Simulation summary

O vacancy with added S near the amorphous Al2O3/amorphous InGaZnO4 interface, 0.4 Å into the amorphous Al2O3 from interface 2 by r2SCAN (remark: one site in one model; a nearby site is lower; a lower state of another sort isn't counted; includes a wider rearrangement of the stack; not checked against measurements) => binding energy of S relative to a free S atom (positive if bound), charge state +1 before and after binding 3.01 eV
single gas-phase pair of neutral N and Zr atoms, lowest electronic state found, the interaction energy over the bare nuclei's repulsion by scalar-relativistic r2SCAN (remark: not checked against measurements) => Coulomb screening function at an internuclear distance of 0.45 Å 0.0896, Coulomb screening function at an internuclear distance of 0.5 Å 0.0740, Coulomb screening function at an internuclear distance of 0.6 Å 0.0514, Coulomb screening function at an internuclear distance of 0.7 Å 0.0349
solid C3H6F5NOSi (SMILES C[N+]1(C)O[Si-]1(F)(F)C(F)(F)F), molecular crystal, space group Pnma, 4 formula units per primitive cell by rev-vdW-DF2 (remark: this method missed its lab check on differences between like compounds; probably too high, as the crystal has no thermal expansion or disorder) => S_gas − S_solid at 298 K and 1 bar 183 J/(mol K)
amorphous indium gallium zinc oxide with an atomic ratio of In:Ga:Zn = 1:1:2, O atom (neighbours Zn at 1.98 Å (which has 4 O), In at 2.12 Å (4 O), In at 2.12 Å (6 O), In at 2.35 Å (5 O); 3.92 Å from the defect) at interstitial H (charge -1; as H on metal; nearest metals In at 1.8 Å, In at 1.9 Å, Zn at 2.2 Å, Zn at 2.9 Å and Zn at 3.2 Å) by HSE06 on r2SCAN geometries (remark: such values missed their lab check; a learned potential made the glass; usually not the lowest form at this charge; includes a lasting rearrangement of the glass; the sign means little, as η is near 1) => C_Q(¹⁷O) 2.80 MHz, EFG asymmetry parameter η 0.99
atomic H adsorbed on Co(0001), with a full layer of H in fcc hollows, coverage 1.19 per nm² by RPBE (remark: not checked against measurements) => adsorption energy, negative when adsorption is favourable -1.87 eV, adsorption energy per half H2 molecule consumed, free H2 as reference 0.42 eV
Pt(CH3)2(cod) adsorbed on Si-terminated PtSi(011) (axes b < a < c), cod: 1,5-cyclooctadiene by rev-vdW-DF2 (remark: this method missed its lab check on binding energies) => Gibbs adsorption energy within the harmonic approximation at 200 °C and 10 Pa -0.58 eV, Gibbs adsorption energy within the harmonic approximation at 300 °C and 10 Pa -0.28 eV, Gibbs adsorption energy within the harmonic approximation at 400 °C and 10 Pa 0.02 eV
interstitial oxygen in amorphous InGaZnO4, at a site where it rests at charge 0 as a peroxide ion, with O bonded to Ga at 1.99 Å, Zn at 2.06 Å, In at 2.30 Å, and O bonded to Zn at 1.99 Å, Zn at 2.20 Å by DD-PBE0 (remark: a learned potential made the glass; not checked against measurements, and a related check on crystals missed; one site in one model) => transition level ε(-2/0) measured down from the CBM 1.72 eV, transition level ε(-2/0) measured from the VBM 1.61 eV
ruthenium monoaluminide (No. 221), free-standing (111) slab, 0.78 nm thick,, 9 atomic layers, both faces Al-terminated, with 6.5 F atoms/nm² adsorbed in an ordered layer on the top face, 300 K, current along [1-21] by RPBE on rescaled r2SCAN geometries (remark: not checked against measurements) => ballistic conductance per width G/W at -0.2 eV relative to the Fermi level 7.15 G₀/nm, ballistic conductance per width G/W at -0.1 eV relative to the Fermi level 6.13 G₀/nm, ballistic conductance per width G/W at +0.1 eV relative to the Fermi level 5.95 G₀/nm, ballistic conductance per width G/W at +0.2 eV relative to the Fermi level 5.94 G₀/nm
divanadium nitride (No. 162), Ru_i diffusion by r2SCAN => Bader atomic charge of ruthenium in the transition-state configuration -0.74 e, local magnetic moment on Ru in the transition state 0.0 Bohr magnetons, relaxation volume at the saddle point 16.5 Å³, closest Ru-V contact in the saddle-point configuration 2.09 angstrom, closest Ru-N contact in the saddle-point configuration 2.27 angstrom
amorphous SiO2 with 4.1 F per nm², RuO4 adsorbed, 1.45 nm² cell by transition-state theory on optB88-vdW//r2SCAN+rVV10 (remark: not checked against measurements; one patch of a glass that a learned potential made; the slab has a lower form) => Arrhenius activation energy of molecular desorption at 250 °C 0.49 eV, log10 of the rate constant for non-dissociative desorption in s⁻¹ at 150 °C 9.3, log10 of the rate constant for non-dissociative desorption in s⁻¹ at 250 °C 10.5, log10 of the rate constant for non-dissociative desorption in s⁻¹ at 350 °C 11.2, log10 of the rate constant for non-dissociative desorption in s⁻¹ at 450 °C 11.7
Rh (Fm-3m), W on Rh's site at the intrinsic stacking fault on (111) by r2SCAN => Bader charge of W at the site nearest the fault plane 1.17 e, dNN(W), site closest to fault plane 2.657 angstrom, Bader charge on W in the bulk-like region far from the fault 1.18 e, dNN(W) far from the fault 2.666 angstrom, relaxation volume far from the fault 1.8 Å³
Si-Si bond cleavage in SiH(OH)2-SiH3 (a cluster model of silicon) by HF2⁻ in aqueous solution, 3 further explicit waters, etchant at 1 mol/L, associative path by PBE0-D3(BJ)/SMD//B3LYP-D4 (remark: this method missed its lab check) => Gibbs energy ΔG of the post-reactive complex relative to the reactants at infinite separation (25 °C) -93.7 kJ/mol